dissociative electron ionisation of isolated Cr(CO)3 (products: Cr(CO)2, CO⁺, 2 e⁻)
functional: ωB97M-V//ωB97X-D3(BJ)
remark: not checked against measurements; a ground state's spin is unsure; spin-contaminated
thermochemical threshold at 0 K: 15.37 eV

gas-phase dissociative ionization e⁻ + SnCl3(NEtMe) → SnCl3⁺ + NEtMe + 2 e⁻
functional: B2GP-PLYP-D3(BJ)//ωB97X-D3(BJ)
remark: not checked against measurements
thermochemical threshold at 0 K: 11.23 eV

appearance of H⁺ from gaseous RuH2(CO) under electron impact (co-products: RuH(CO) + 2 e⁻)
functional: ωB97M-V//ωB97X-D3(BJ)
remark: not checked against measurements
thermochemical threshold at 0 K: 16.30 eV

dissociative attachment of a free electron to CCl2I (gas phase, products CCl2⁻ and I)
functional: r2SCAN-D4//ωB97X-D3(BJ)
remark: not checked against measurements
thermochemical threshold at 0 K: 0.05 eV

e + TaI → Ta+ + I- + e (ion-pair production, gas phase)
functional: r2SCAN-D4//ωB97X-D3(BJ)
remark: not checked against measurements; a ground state's spin is unsure; an atom's spin-orbit lowering may be too small
thermochemical threshold at 0 K: 7.20 eV

dissociative attachment of a free electron to POF3 (gas phase, products PF3⁻ and O)
functional: PBE0-D3(BJ)//ωB97X-D3(BJ)
remark: not checked against measurements
thermochemical threshold at 0 K: 5.68 eV

dissociative electron attachment to gas-phase BHF yielding F⁻ and BH
functional: PBE0-D3(BJ)//ωB97X-D3(BJ)
remark: not checked against measurements
thermochemical threshold at 0 K: 3.34 eV

gas-phase dissociative electron attachment e⁻ + AlH2(OSiMe3) → AlH(OSiMe3) + H⁻
functional: PBE0-D3(BJ)//ωB97X-D3(BJ)
remark: not checked against measurements
thermochemical threshold at 0 K: 2.78 eV